Formula & Space group & Functional & Result \\
\hline
Cs$_{3}$Sc$_{2}$CrTe$_{6}$ & C2/m, monoclinic & r2SCAN+rVV10 & quadrupole coupling size (Cr) 1.09 MHz; highest NQR line (Cr) 0.599 MHz \\
ScTiAl6 & P4/mmm & DFT (r2SCAN) & quadrupole coupling size (Ti) 5.02 MHz; highest NQR line (Ti) 1.08 MHz \\
magnesium thorium neptunium oxide MgThNpO6 & #163 & r2SCAN+U & quadrupole coupling size (Th) 957 MHz; highest NQR line (Th) 287 MHz; field gradient Vzz (O) 2.48 ×10²¹ V/m²; field gradient's asymmetry (O) 0.66; quadrupole coupling size (O) 1.54 MHz; highest NQR line (O) 0.430 MHz \\
Ba$_{3}$CaSb$_{2}$O$_{6}$ & P$\bar{3}$m1, trigonal & DFT (r2SCAN) & quadrupole coupling size (Sb) 273 MHz; highest NQR line (Sb) 81.9 MHz; field gradient Vzz (O) 6.59 ×10²¹ V/m²; field gradient's asymmetry (O) 0.20; quadrupole coupling size (O) 4.08 MHz; highest NQR line (O) 1.21 MHz \\
LiPd2Tl & I4/mmm & DFT (r2SCAN) & quadrupole coupling size (Pd) 102 MHz; highest NQR line (Pd) 30.7 MHz; field gradient Vzz (Tl) -15.8 ×10²¹ V/m²; field gradient's asymmetry (Tl) 0.00 \\
Mn$_{2}$Ni$_{5}$Zn$_{2}$ & C2/m, monoclinic & DFT (r2SCAN) & quadrupole coupling size (Zn) 7.40 MHz; highest NQR line (Zn) 2.20 MHz \\
C18H16BNO4 & Cc & r2SCAN+rVV10 & quadrupole coupling size (N) 1.06 MHz; highest NQR line (N) 0.924 MHz \\
CoVO$_{3}$ & P$\bar{1}$, triclinic & r2SCAN+U & quadrupole coupling size (V) 5.15 MHz; highest NQR line (V) 1.07 MHz \\
Ti$_{2}$AuB$_{2}$ & Cmmm, orthorhombic & DFT (r2SCAN) & quadrupole coupling size (B) 0.597 MHz; highest NQR line (B) 0.305 MHz \\
BaLaInS$_{4}$ & P2$_{1}$/m, monoclinic & r2SCAN+rVV10 & quadrupole coupling size (La) 56.9 MHz; highest NQR line (La) 10.9 MHz; field gradient Vzz (In) -4.76 ×10²¹ V/m²; field gradient's asymmetry (In) 0.86; quadrupole coupling size (In) 88.8 MHz; highest NQR line (In) 13.9 MHz \\
Ti$_{3}$TaN & C2/m, monoclinic & DFT (r2SCAN) & quadrupole coupling size (N) 0.144 MHz; highest NQR line (N) 0.137 MHz \\
Bi$_{6}$GaO$_{12}$ & R$\bar{3}$, rhombohedral & DFT (r2SCAN) & quadrupole coupling size (Ga) 9.09 MHz; highest NQR line (Ga) 4.54 MHz \\
LiBiP2Se6 & R-3 & r2SCAN+rVV10 & quadrupole coupling size (Bi) 26.3 MHz; highest NQR line (Bi) 4.39 MHz \\
Zr$_{4}$MnNiP$_{2}$ & Pm, monoclinic & DFT (r2SCAN) & quadrupole coupling size (Ni) 8.60 MHz; highest NQR line (Ni) 4.46 MHz \\
Cs$_{2}$SrCu$_{2}$I$_{6}$ & C2/m, monoclinic & r2SCAN+rVV10 & quadrupole coupling size (Sr) 10.6 MHz; highest NQR line (Sr) 1.69 MHz; field gradient Vzz (Cu) 9.00 ×10²¹ V/m²; field gradient's asymmetry (Cu) 0.03; quadrupole coupling size (Cu) 47.9 MHz; highest NQR line (Cu) 24.0 MHz \\
C$_{24}$H$_{34}$O$_{2}$S$_{2}$ & P$\bar{1}$, triclinic & r2SCAN+rVV10 & quadrupole coupling size (S) 26.6 MHz; highest NQR line (S) 13.9 MHz \\